Crystal & System & Functional & Remark & ΔE(free molecule + empty glass → pre-reaction complex) [eV] \\
\hline
amorphous SiO2 network & reaction Si-O + H2O → Si-OH + H-O of one molecule with one Si-O bond, at one 1.63 Å bond picked for a low transition state, with the attacked Si bonded to 4 O, and the leaving O to 2 Si at an angle of 117° to the bond & r²SCAN+rVV10 & not checked against measurements; a learned potential made the glass & -0.44 \\
phosphosilicate glass (P/Si molar ratio 0.125, simulated as Si32P4O74) & reaction P-O + H2 → P-H + H-O of one molecule with one P-O bond, at one 1.55 Å bond picked for a low transition state, with the attacked P bonded to 4 O, and the leaving O to 1 P and 1 Si at an angle of 147° to the bond & r²SCAN on r²SCAN+rVV10 geometries & not checked against measurements; the glass is a bond-switching model & 0.07 \\
amorphous SiN:H containing 20 at.% hydrogen (modeled as Si44N62H26) & reaction Si-H + NH3 → Si-NH2 + H2 of one molecule with one Si-H bond, at one 1.48 Å bond picked for a low transition state, with the attacked Si bonded to H at 1.48, N at 1.78, N at 1.81 and N at 1.82 Å, and the leaving H to 1 Si & PBE0-D3(BJ) on r²SCAN+rVV10 geometries & not checked against measurements; the glass is a bond-switching model & -0.69 \\
amorphous Si4O5N2 network & reaction Si-O + NH3 → Si-NH2 + H-O of one molecule with one Si-O bond, at one 1.65 Å bond picked for a low transition state, with the attacked Si bonded to 2 O and 2 N, and the leaving O to 2 Si at an angle of 91° to the bond & r²SCAN on r²SCAN+rVV10 geometries & not checked against measurements; a learned potential made the glass & -0.09 \\
hydrogenated a-Si containing 10 atomic percent hydrogen (represented by H12Si108) & reaction Si-H + HF → Si-F + H2 of one molecule with one Si-H bond, at one 1.49 Å bond picked for a low transition state, with the attacked Si bonded to H at 1.49, H at 1.49, Si at 2.30 and Si at 2.30 Å, and the leaving H to Si at 1.49 Å, the 2nd of 2 such & rev-vdW-DF2 on r²SCAN+rVV10 geometries & not checked against measurements; a learned potential made the glass; some cells of the glass have a lower form & -0.40 \\
a-SiC:H (42 at.% H, Si40C44H60) & reaction Si-CH3 + HCl → Si-Cl + CH4 of one molecule with one Si-CH3 bond, at one 1.89 Å bond picked for a low product, with the attacked Si bonded to 4 C, and the leaving C to 3 H and 1 Si at angles of 104°, 109° and 122° to the bond & PBE0-D3(BJ) on r²SCAN+rVV10 geometries & not checked against measurements; the glass is a bond-switching model & -0.35 \\
OSG (SiCOH) with a Si-CH2-Si to Si-O-Si ratio of 1:3 (Si32C16O48H32 cell) & reaction Si-O + HCl → Si-Cl + H-O of one molecule with one Si-O bond, at one 1.63 Å bond picked for a low transition state, with the attacked Si bonded to 2 O and 2 C, and the leaving O to 2 Si at an angle of 134° to the bond & r²SCAN+rVV10 & not checked against measurements; the glass is a bond-switching model & -0.46 \\
methyl-terminated OSG (SiCOH) with Me/Si ≈ 0.33 (Si30C10O55H30 cell) & reaction Si-O + HF → Si-F + H-O of one molecule with one Si-O bond, at one 1.62 Å bond picked as typical, with the attacked Si bonded to 4 O, and the leaving O to 2 Si at an angle of 132° to the bond & r²SCAN on r²SCAN+rVV10 geometries & not checked against measurements; the glass is a bond-switching model & -0.35 \\
a-SiOₓ (x = 1.5, Si44O66 model) & reaction Si-O + H2O → Si-OH + H-O of one molecule with one Si-O bond, at one 1.64 Å bond picked as typical, with the attacked Si bonded to 4 O, and the leaving O to 2 Si at an angle of 124° to the bond & r²SCAN+rVV10 & not checked against measurements; the glass is a bond-switching model & -0.64 \\
amorphous GeS2 network & reaction Ge-S + HF → Ge-F + H-S of one molecule with one Ge-S bond, at one 2.35 Å bond picked for a low transition state, with the attacked Ge bonded to 2 S, and the leaving S to 2 Ge at an angle of 83° to the bond & r²SCAN on r²SCAN+rVV10 geometries & not checked against measurements; a learned potential made the glass & -0.15 \\
organosilicate glass (SiCOH) with two methyl groups to three Si (modelled as Si27C18O45H54) & reaction Si-CH3 + NH3 → Si-NH2 + CH4 of one molecule with one Si-CH3 bond, at one 1.84 Å bond picked as typical, with the attacked Si bonded to 3 O and 1 C, and the leaving C to 3 H and 1 Si at angles of 109°, 111° and 113° to the bond & PBE0-D3(BJ) on r²SCAN+rVV10 geometries & not checked against measurements; the glass is a bond-switching model & -0.26 \\
B/P co-doped amorphous silica (3 B and 2 P per 14 Si, Si28B6P4O75 supercell) & reaction P-O + H2 → P-H + H-O of one molecule with one P-O bond, at one 1.57 Å bond picked for a low product, with the attacked P bonded to 4 O, and the leaving O to 1 P and 1 Si at an angle of 163° to the bond & r²SCAN+rVV10 & not checked against measurements; the glass is a bond-switching model & -0.10 \\